When a Ga atom (neighbours O at 1.81, 1.87, 1.99 and 2.08 Å; H at 1.59 Å; nearest metal Ga at 3.04 Å; 1.58 Å from the defect) at an O vacancy with one H 3.2 Å away (charge -1; as H on metal; the missing O was bonded to 3 In and 1 Ga; the metals nearest to the vacant site are Ga at 1.7 Å, In at 1.8 Å, In at 2.5 Å, Ga at 3.6 Å and Ga at 3.7 Å) in amorphous oxide of In and Ga in the atomic ratio 1:1 is calculated with r2SCAN (remark: not checked against measurements; a learned potential made the glass; metals trap two of the electrons, and in HSE06 such forms are almost never as stable as charge +1; without the cell's charged background, about 0.2 eV higher per unit of positive charge; with the core hole its sign may differ), the Ga 1s binding energy shift in the initial-state approximation, relative to the Ga mean in the pristine film is 0.05 eV and the change in the atom's initial-state Ga 1s binding energy on introducing the defect is 0.25 eV.
We ran RPBE//r2SCAN+rVV10 on the reaction H(surface) + 1/2 F2(g) → F(surface) + 1/2 H2(g) on 4H-SiC(000-1) with a full H monolayer on the surface C atoms, after 12.2 nm⁻² of the H have been replaced by F (surface area of 0.98 nm² per cell) (remark: r2SCAN+rVV10 missed its lab check on metals; a rebuilt layer, which a real surface needn't reach; on the hexagonally stacked one of this polytype's two terraces) and found that its avg. reaction energy, zero to current coverage is -2.56 eV.
We ran r2SCAN on a Ga atom (bonded to 5 O; 3.60 Å from the defect) at an O vacancy holding one H (charge -1; as H on metal; the missing O was bonded to 2 Ga and 2 Zn; nearest metals Ga at 1.7 Å, Zn at 2.1 Å, Ga at 2.3 Å, Zn at 2.4 Å and Zn at 2.8 Å) in amorphous oxide of Ga and Zn in the atomic ratio 1:1 (remark: such values missed their lab check; a learned potential made the glass; it may ionize in a larger cell; metals trap two of the electrons) and found that its quadrupole interaction constant C_Q of the ⁷¹Ga nucleus is -15.7 MHz and its electric-field-gradient (EFG) asymmetry η is 0.58.
When a surface Ti atom (bonded to 5 N, and to Cl of the adsorbate; 0.1 Å below the adsorbate-free surface's top heavy atom; one of 4 alike) beside the adsorbed product of the step Si2Cl6 → SiCl3* + SiCl3* (SiCl3 = trichlorosilyl) on clean TiN(100) (adsorbed at an areal density of 0.86/nm²) is calculated with RPBE ΔSCF on r2SCAN+rVV10 geometries (remark: its lab check passed, but had no case like this; the product may have lower forms), the Ti 2p3/2 core-level shift with respect to the substrate line is 0.18 eV.
When an ordered monolayer of the thiol C18H38S (R-SH → RS* + ½ H2, R = octadecyl) on Ru(0001) (clean surface) (molecular coverage 4.54 nm⁻², 2 per periodic cell) is calculated with BEEF-vdW on rev-vdW-DF2 geometries (remark: this kind of calculation missed its lab check; such changes were mostly too negative), the change in work function after coating (Δφ) is -1.76 eV.
When Hdmap adsorbed on Al/Cu-terminated η2-CuAl(001) (axes b < c < a) (Hdmap: 1-dimethylamino-2-propanol) is calculated with detailed balance with unit sticking on optB88-vdW//rev-vdW-DF2 (remark: the same calculation in rev-vdW-DF2 missed its lab check on binding energies), the log10 of the rate constant for desorption in s⁻¹ at 200 °C is 2.3, the log10 of the rate constant for desorption in s⁻¹ at 300 °C is 5.1 and the log10 of the rate constant for desorption in s⁻¹ at 400 °C is 7.0.
We ran transition-state theory on HSE06-D3(BJ)//r2SCAN+rVV10 with a CCSD(T) cluster correction on the etch step (*N)2(*NH)SiCl + HF(g) + H2O(g) → (*N)2SiClF + *NH2 + H2O(g) (HF breaking the Si-N back bond (to *NH), with H2O as the proton's relay) on (0001)-oriented β-Si3N4 capped with Cl and NH at respective areal densities of 6.0 and 6.0 per nm² (simulation cell of 1.50 nm²) (remark: r2SCAN+rVV10 missed its lab check on barriers; a lower path may exist; the path runs on past a lower adduct) and found that its decadic logarithm of the barrier-crossing rate constant in s⁻¹ from the adsorbed state at 25 °C is -31.7, its decadic logarithm of the barrier-crossing rate constant in s⁻¹ from the adsorbed state at 250 °C is -14.3 and its decadic logarithm of the barrier-crossing rate constant in s⁻¹ from the adsorbed state at 600 °C is -5.2.
We ran r2SCAN+rVV10 on a gain peak (mostly the antisymmetric C-H stretch of CH3 bonded to N; the higher in wavenumber of 2 such) in the infrared difference spectrum (after less before, reacting groups only, field normal to the surface, 20 cm-1 line width) of the step Hf(NMe2)4 → Hf(NMe2)3* + NMe2* on adsorbate-free Ge(100) with tilted dimers in a p(2×2) arrangement (in-plane cell area of 1.3 nm²) (remark: not checked against measurements; the product may have lower forms) and found that its IR band strength gained per cell, quoted for a single line with the same peak height is 12 km/mol.
When an O atom (bonded to 1 Si at 1.62 Å, 1 Hf at 2.10 Å and 1 Zr at 2.42 Å; 3.1 Å from the defect's centre; at the interface) at an O vacancy with added 2 H (charge 0; 0.9 Å into the orthorhombic Hf0.5Zr0.5O2 from the interface) in a stack of (100)-oriented orthorhombic Hf0.5Zr0.5O2 on amorphous SiO2 is calculated with HSE06 (remark: one small model of the interface; the alloy is an ordered stand-in), the IAO-derived net atomic charge q(O) in the ground state is -0.86 e.
When the W(110) surface reaction step WF6(s) + AlH2(s) → WF5(s) + AlH2F(s), with (s) denoting an adsorbed surface species is calculated with harmonic transition-state theory on optB88-vdW//rev-vdW-DF2 (remark: the same calculation in rev-vdW-DF2 missed its lab check on barriers; the path may rise further; only an estimate, as no saddle converged), the log10 of the reverse rate constant in s⁻¹ at 300 °C, per site at unit coverages is -20.3.
We ran r2SCAN+rVV10 on 2H-WS2 (space group P63/mmc) with Te replacing 2.08% of the S atoms (7.7×10²⁰ cm⁻³) (undoped r2SCAN+rVV10 cell shape and volume, layered bulk with periodically placed neutral dopants) (remark: not checked against measurements) and found that its mean Δa/a0 (free cell) is 0.425 %, its c-axis strain εc for an unconstrained cell is 0.902 %, its stress-free strain perpendicular to c is 0.187 %, its linear lattice dilation per unit dopant density is 5.55 Å^3 and its theoretical band gap change due to dopant-induced lattice strain alone is 0.045 eV.
We ran PBEsol at r2SCAN's lattice on the K-H pair (K_Sn–H_i) in alpha-SnO (charge 0, C1 but nearly Cs symmetry, local vibrational mode: the highest of 3, mainly a stretch of O-H) (remark: the structure may be metastable in r2SCAN) and found that its harmonic wavenumber ν̃ is 3224 cm-1.
When [TiCl(OH)(H2O)4]²⁺(aq) + e⁻ ⇌ [TiCl(OH)(H2O)4]⁺(aq) is calculated with PBE0-D3(BJ)/SMD//B3LYP-D4 with 12 explicit outer waters (remark: the method's mean absolute error on like measurements is 0.19 V), the standard reduction potential E° versus the standard hydrogen electrode is 0.20 V.
When interstitial Ni (Ni_i) in α-Al2O3 (No. 167) (net spin moment: 1 μB for charge +3, 2 μB for charge +2) is calculated with HISS (remark: such values missed their lab check), the PL band width W(0 K) for electron capture by the +3 state is 0.87 eV.
We ran rev-vdW-DF2 on a 5-layer stack of InSe in AbbA BccB AbbA BccB CaaC stacking (stacking order: bottom → top, anions: uppercase) (remark: not checked against measurements; sensitive to the choice of valence shells) and found that its binding energy per pair of adjacent layers is 15.86 meV/Å^2.
We ran r2SCAN on an O atom (bonded to 4 Zn; 3.11 Å from the defect) at an O vacancy (charge +2; the missing O was bonded to 4 Zn; nearest metals Zn at 2.0 Å, Zn at 2.2 Å, Zn at 2.6 Å, Zn at 2.9 Å and Zn at 3.3 Å) in amorphous oxide of Ga and Zn in the atomic ratio 1:5 (remark: such values missed their lab check; a learned potential made the glass) and found that its ¹⁷O quadrupole coupling constant (C_Q) is -2.40 MHz and its electric-field-gradient (EFG) asymmetry η is 0.49.
When a Ga atom (bonded to 4 O; 3.81 Å from the defect) at interstitial H (charge -1; as a hydroxyl; nearest metals Ga at 2.4 Å, Ga at 2.4 Å, Ga at 2.6 Å, Ga at 2.9 Å and Ga at 3.0 Å) in amorphous Ga-Zn oxide (Ga:Zn = 2:1) is calculated with HSE06 on r2SCAN geometries (remark: such values missed their lab check; a learned potential made the glass; metals trap two of the electrons; includes a lasting rearrangement of the glass), the quadrupole interaction constant C_Q of the ⁷¹Ga nucleus is 20.3 MHz.
When the C-Cl pair (C_O–Cl_O) in baddeleyite (ZrO2) (charge 0, spin 1/2, on the O site with 4 Zr at a mean 2.21 Å and the O site with 3 Zr at a mean 2.09 Å, about C1 symmetry, nucleus: Cl with 3 Zr at 2.43 to 2.58 Å, 1 C at 2.49 Å and 3 O at 2.67 to 2.78 Å, part of the defect, 2.49 Å from the atom with the most spin) is calculated with r2SCAN on HSE06 geometries (remark: this charge is never the stable one; the isotropic part lacks core polarization; in a test radical the isotropic part was over 25% off the all-electron value), the isotropic part of the ³⁵Cl hyperfine interaction is 71.3 MHz and the anisotropic ³⁵Cl hyperfine parameter b (A∥ = a + 2b) is 15.3 MHz.
We ran rev-vdW-DF2 on the band of the Ga-O stretch of O bonded to Ga and Si (one mode per cell) at the reacting site before the step O-SiH2(NEt2)* + H2O → O-SiH2(OH)* + HNEt2 (earlier: SiH2(NEt2)2 binds at O-H and loses NEt2 as HNEt2) on amorphous InGaZnO4 with 6.9 OH per nm² (1.2 nm² cell) (remark: such values missed their lab check in r2SCAN+rVV10; one small patch, and a learned potential made the glass) and found that its band position (harmonic approximation) is 567 cm-1.
We ran binary-encounter-Bethe (BEB) theory on G0W0 levels//ωB97X-D3(BJ) on gaseous GeH2(OH)2 (name: dihydroxygermane) (remark: not checked against measurements) and found that its electron energy at the ionization cross section maximum is 82 eV.
When Ta(CH3)3Cl2* → Ta(CH3)2Cl2* + CH3* on Al3Ta(110) with Al termination and a CH3CH(CH2)CH3 precoverage of 3.6 per nm² (in-plane cell area 1.4 nm²) is calculated with r2SCAN+rVV10//rev-vdW-DF2 (remark: the same calculation in rev-vdW-DF2 missed its lab check on clean surfaces' barriers; it binds differently on the clean surface; DFT didn't follow the whole path; the clean surface's value is doubtful), the difference in gas-referenced transition-state energy between the covered and clean surfaces (covered − clean) is 0.82 eV.
We ran r2SCAN molecular dynamics on one impact of a neutral 5 eV H atom on amorphous SiO2 with Si-CH3 at a density of 4.1 nm⁻² (incident normal to the surface, aimed at a point 0.1 Å from the highest Si atom, on a line 1.28 Å from H 1.7 Å above the top and 1.40 Å from C 0.8 Å above the top, slab at 0 K, depths below the host's highest atom, with negative values above it) (remark: one trajectory, not a mean; a learned potential made the glass) and found that its projectile dNN (t = 13.6 fs) is 1.17 Å, its projectile dNN (t = 14.1 fs) is 1.20 Å, its projectile dNN (t = 16.9 fs) is 1.68 Å, its projectile dNN (t = 19.2 fs) is 2.12 Å and its projectile dNN (t = 21.4 fs) is 2.65 Å.
When an O atom (bonded to 2 In and 1 Ga; 2.94 Å from the defect) at an O vacancy with one H 2.7 Å away (charge -1; as H on metal; the missing O was bonded to 3 In; the metals nearest to the vacant site are Ga at 1.6 Å, In at 2.1 Å, In at 2.1 Å, In at 2.2 Å and In at 3.9 Å) in amorphous In-Ga-Zn oxide (In:Ga:Zn = 10:1:1) is calculated with LAK on r2SCAN geometries (remark: such values missed their lab check; a learned potential made the glass; it may ionize in a larger cell; metals trap two of the electrons, and in HSE06 such forms are almost never as stable as charge +1), the ¹⁷O quadrupole coupling constant (C_Q) is 3.78 MHz.
When Na substituting for W in amorphous W64B20N16 (site-averaged) is calculated with RPBE on r2SCAN geometries (remark: not checked against measurements; a learned potential made the glass; only 2 sites gave a value; sites were chosen for an easy hop of the host's atom), the vacancy binding energy, Eb, with a neighbouring W vacancy (positive if attractive) is 0.80 eV.